Simulation summary

With DFT (PBEsol), we obtain for rock salt scandium monobismuthide [#225] an energy of formation of -0.74 eV per atom.
Calculations on Sc₄SiO₈ [#12] (at 1.5 GPa) with DFT (PBEsol) yield a calculated band gap of 3.55 eV.
With PET-OMat-S (machine-learned potential), we obtain for Ge₃Si₃N₈ [#174] (+1.6% biaxial strain in the (11-20) plane) a volume of 11.8 Å³ per atom.
With PBE+D3(BJ), we obtain for As₂SeTe₂ [#12] a calculated band gap of 0.00 eV. When As2SeTe2 (amorphous) is measured, the optical gap is 0.83 eV (298 K, glass; edge at 15% transmission, 0.178 cm thick (absorption about 8 cm-1), optical transmission).
Calculations on Pb₂LaNbO₆ [#123] with MACE-MPA-0 (machine-learned potential) yield a volume of 16.4 Å³ per atom.
With PET-OMat-S (machine-learned potential), we obtain for Na₂HfMoO₆ [#146] (+1% uniaxial strain along [1-100]) a volume of 12.3 Å³ per atom.
With DFT (PBE), we obtain for TaNbN2 [Pmm2] a longest distance from Ta to its first shell of neighbours of 2.238 Å.
Calculations on an ultrathin sheet of GeSe (germanium(II) selenide) (on the lattice of GeS) with DFT (PBEsol) (remark: doubtful: the gap is so narrow that the bands may be crossed or inverted) yield a calculated smallest direct gap of 0.758 eV.
Calculations on an ultrathin sheet of Ti₄S₄Te₃Se with HSE06 hybrid DFT (remark: doubtful: the k-points may have missed a band edge, or a crossing of bands) yield a calculated band gap of 0.15 eV.
With rev-vdW-DF2, we obtain for PtPdSi [F-43m] (+1.5% uniaxial strain along [001]) (remark: without LO-TO splitting) a top optical phonon of 328 cm⁻¹.
Calculations on HgSiN₂ [#187] with vdW-DF (remark: without LO-TO splitting) yield a top optical phonon of 568 cm⁻¹.
Calculations on Al₄SeS₃ [#156] (on the lattice of Ga4SeS3) with r2SCAN meta-GGA yield a hole mass (harmonic mean over directions) of 0.535 m_e.
With PBEsol+U, we obtain for Li₂MnSiO₄ (dilithium manganese silicate) [#42] (+1% biaxial strain in the (100) plane) a largest spin moment on one atom of 3.984 μB.
Calculations on Ta₃V₈W [#160] with DFT (PBEsol) (remark: doubtful: it includes the strain energy of another functional's geometry) yield an energy of formation of -0.10 eV per atom.
Calculations on LiBaAs [#187] (+1.2% biaxial strain in the (0001) plane) with RPBE yield an energy relative to the unstrained cell of 2.671 meV/atom and a mean in-plane stress, positive in tension of 0.967 GPa.
Calculations on LaAlO3 [I4/mcm] (+1% uniaxial strain along [001]) with RPBE yield an energy relative to the unstrained cell of 0.577 meV/atom and a uniaxial stress, positive in tension of 2.098 GPa.
Calculations on Mo₂SSe₃ [#156] (+1.2% uniaxial strain along [0001]) with PBE+D3(BJ) yield a lattice constant a of 3.240 Å, a lattice constant c of 25.39 Å, a density of 6.630 g/cm³, a mean distance to the nearest neighbour of 2.486 Å, a shortest distance from Se to its first shell of neighbours of 2.519 Å and a longest distance from Se to its first shell of neighbours of 2.529 Å.
Calculations on InAlO₃ [#161] (-0.5% biaxial strain in the (10-10) plane) with DFT (PBE) yield a volume of 10.5 Å³ per atom.
Calculations on Lu2ScInN4 [I-4m2] with MACE-MPA-0 (machine-learned potential) yield a volume of 12.6 Å³ per atom.
With r2SCAN meta-GGA, we obtain for Co₃AlF₁₂ [#229] a largest spin moment on one atom of 3.300 μB.
Calculations on Hf₄MoTa₅Si₆ [#143] with DFT-LDA yield a calculated band gap of 0.00 eV.
Calculations on SrTiNi2Bi2 [R3m] (-1.6% biaxial strain in the (0001) plane) with DFT (PBEsol) yield a density of states within about 0.2 eV of the Fermi level of 0.355 states/eV per atom, an energy relative to the unstrained cell of 5.364 meV/atom and a mean in-plane stress, positive in tension of -2.292 GPa.
With DFT (PBEsol), we obtain for Si₂GeO₆ [#21] (-1% biaxial strain in the (010) plane) a volume of 14.5 Å³ per atom.
Calculations on HfRuTi₂O₈ [#89] with PET-OMat-S (machine-learned potential) yield a lowest optical phonon at the zone centre (negative if imaginary) of 120.2 cm⁻¹.
Calculations on hcp Pt [P63/mmc] with DFT (PBE) yield a density of states within about 0.2 eV of the Fermi level of 1.849 states/eV per atom.
Calculations on anatase HfO2 [I41/amd] with DFT (PBE) yield an energy of formation of -3.46 eV per atom. Experiment gives HfO2 (monoclinic, P21/c) a formation enthalpy of -1144.7 kJ/mol, or -3.9547 eV/atom (298 K).
With PET-OMAD-S (machine-learned potential), we obtain for Sc₂Ga₂AlN₅ [#119] a shear modulus (Hill average) of 65.54 GPa, a Young's modulus (Hill average) of 173.6 GPa, an elastic constant C11 of 293.6 GPa, an elastic constant C12 of 69.05 GPa, an elastic constant C13 of 132.1 GPa and an elastic constant C33 of 231.5 GPa.
With PBE+D3(BJ), we obtain for NbWS2Te2 [P-6m2] (+3.6% shear strain between [11-20] and [1-100]) a mean distance to the nearest neighbour of 2.590 Å, a shortest distance from S to its first shell of neighbours of 2.471 Å and a longest distance from S to its first shell of neighbours of 2.498 Å.
With DFT (PBEsol), we obtain for tausonite (strontium titanium oxide) (-1.2% uniaxial strain along [110]) (remark: doubtful) a hole mass (harmonic mean over directions) of 1.109 m_e.
Calculations on an ultrathin sheet of SnSe (tin(II) selenide) with DFT-LDA yield a lowest optical phonon at the zone centre (negative if imaginary) of 50.51 cm⁻¹.
Calculations on MgHgS₂ [#115] (-1.2% biaxial strain in the (001) plane) with GW (G₀W₀@PBE) yield a calculated band gap of 1.98 eV.
Calculations on SrAl₂ZrO₆ [#123] with DFT (PBE) yield a density of 5.304 g/cm³, a mean distance to the nearest neighbour of 1.997 Å, a lattice constant a of 3.716 Å, a lattice constant c of 7.453 Å and a mean distance from the Sr site to its 12 nearest neighbours of 2.746 Å.